First-principles data

| Compound | Case | Functional | Remark | Increase in resistance-area product over the clean boundary [fΩ m²] | Sharvin-corrected specific resistance [fΩ m²] | Mean electron reflectivity [%] | Landauer conductance divided by cross-sectional area [×10¹⁵ S/m²] |
|---|---|---|---|---|---|---|---|
| Ru replacing Si at a (011) twin boundary in NiSi (MnP-type) | 1.51 solute atoms per nm² | LAK + Landauer transport | the same calculation in r2SCAN missed its lab check on pure metals' clean boundaries; may not be converged | 0.7 | 2.58 | 59.1 | 0.2287 |
| Mg-decorated Σ9 (114)[1-10] symmetric tilt grain boundary in fcc Cu | substituting for Cu, 3.69 solute atoms per nm² | r2SCAN + Landauer transport | this method missed its lab check on pure metals' clean boundaries; a lower structure may exist; may not be converged | 0.018 | 0.136 | 13.3 | 0.9815 |
| symmetric Σ17 (530)[001] tilt boundary in bcc W with N atoms at the interface | interstitial, 1.14 solute atoms per nm² | PBEsol + Landauer transport | the same calculation in r2SCAN missed its lab check on pure metals' clean boundaries; may not be converged | -0.010 | 1.39 | 56.2 | 0.4038 |
| W at the Σ3 (112)[1-10] symmetric tilt grain boundary in fcc Ir | substituting for Ir, 2.76 solute atoms per nm² | r2SCAN + Landauer transport | this method missed its lab check on pure metals' clean boundaries; the solute hardly binds there; the solute's site lies off the boundary plane; may not be converged | 0.073 | 0.648 | 56.5 | 0.8715 |
| Al at the Σ17 (530)[001] symmetric tilt grain boundary in bcc Mo | substituting for Mo, 1.15 solute atoms per nm² | LAK + Landauer transport | the same calculation in r2SCAN missed its lab check on pure metals' clean boundaries; may not be converged | 0.118 | 1.05 | 54.9 | 0.5207 |
| fcc Rh Σ5(001) twist GB with Sn solute | substituting for Rh, 2.77 solute atoms per nm² | PBEsol + Landauer transport | the same calculation in r2SCAN missed its lab check on pure metals' clean boundaries; may not be converged | 0.174 | 0.595 | 58.4 | 0.9823 |